Computed values

Task: estimate the r2SCAN+rVV10 result for an O atom (in C9H21HfO3; bonded to C and Hf, and to Hf of the surface; one of 2 alike) of the adsorbed product of the step O-H* + Hf(OiPr)4 → O-Hf(OiPr)3* + iPrOH on hydroxylated monoclinic HfO2(-111), with 2.3 terminal OH and 2.3 bridging OH per nm² (coverage 0.76 per nm²) (remark: the product may have lower forms).
Answer: bond length O-C 1.45 Å, bond length O-Hf 2.05 Å, bond length O-Hf (to the surface) 2.25 Å and height above the adsorbate-free surface's top heavy atom 0.4 Å

Task: estimate the r2SCAN+rVV10 result for the etch step (*O)SiF3 + PF5(g) → *OPF4 + SiF4(g) (PF5 breaking the last Si-O back bond; once the site has reacted with 2 HF) on a-SiO₂ (4.1 OH/nm²) (reaction site: Si, initial bonds to F: 1.56, 1.57 and 1.57 Å, to O: 1.60 Å, bond broken: 1.60 Å, cell area: 1.45 nm²) (remark: not checked against measurements; a better way to the gas may need less; one patch of a glass that a learned potential made; one site of one small amorphous model; the surface is metastable, as it has a lower form).
Answer: desorption energy of the gaseous product 0.37 eV

Task: estimate the HSE06 result for Si on N's site in β-Si3N4 in P63/m (in its lowest form at each charge) (remark: not checked against measurements).
Answer: change in formation energy at a hydrostatic volume change of -1.5% (charge +1, Fermi level at the valence band top) 372 meV, change in formation energy at a hydrostatic volume change of +1.5% (charge +1, Fermi level at the valence band top) -369 meV, change in formation energy at -2% biaxial strain in the (001) plane (charge +1, Fermi level at the valence band top) 1297 meV, change in formation energy at +2% biaxial strain in the (001) plane (charge +1, Fermi level at the valence band top) -1364 meV, change in formation energy at -1% strain under uniaxial stress along [100] in the most favourable orientation (charge +1, Fermi level at the valence band top) 190 meV and change in formation energy at +1% strain under uniaxial stress along [100] in the most favourable orientation (charge +1, Fermi level at the valence band top) -196 meV

Q: What does scalar-relativistic CCSD(T) give for the V–Pt pair (neutral atoms, isolated) (ΔE = E_pair − ΣE_atom, lowest electronic state identified) (remark: not checked against measurements)?
A: The interaction energy (0.8 Å apart) is 403.3 eV and the interaction energy (0.9 Å apart) is 237.3 eV.

Task: estimate the r2SCAN+rVV10 result for 6-atom cobalt cluster on the (110) surface of molybdenum (best structure from the search, no reaction with the substrate) (remark: this method missed its lab check; its magnetic state differs between methods).
Answer: binding energy per atom against isolated adatoms (positive if bound) 0.36 eV, energy to detach one atom as an isolated adatom 0.61 eV, binding energy per atom against free atoms (positive if bound) 4.59 eV, energy to split into adsorbed clusters of 4 and 2 atoms 0.74 eV and energy to split into adsorbed clusters of 3 and 3 atoms 0.96 eV

Q: What does r²SCAN give for GaN (P63mc) with Cd on 2.08% of the Ga sites (9.2×10²⁰ cm⁻³) (periodic array of neutral dopants, at the undoped r2SCAN lattice, no spin-orbit coupling) (remark: not checked against measurements)?
A: The Fermi level below the valence band edge is 0.080 eV and the Fermi level below the conduction band edge is 2.325 eV.

Task: estimate the PBEsol ΔSCF on r2SCAN+rVV10 geometries result for a Si atom (bonded to 3 H and Si) of intact adsorbed Si2H6 on clean TiN(100) (coverage = 0.86/nm2) (remark: not checked against measurements).
Answer: core-level Si 2p3/2 binding-energy shift (relative to Si bonded to 3 H and Si in gaseous Si2H6, after adding the adsorbate-free surface's work function) -2.69 eV

Task: estimate the rev-vdW-DF2 result for substitutional Ga on one Al site 5.4 Å below the Al-terminated Al₃Ti(110) surface.
Answer: height of Ga above the clean surface's top atoms -5.36 Å, displacement of Ga from the lattice site 0.01 Å, distance from Ga to the nearest Al 2.70 Å, distance from Ga to the nearest Ti 2.85 Å, Bader charge of Ga -1.07 e and largest displacement of a host atom 0.01 Å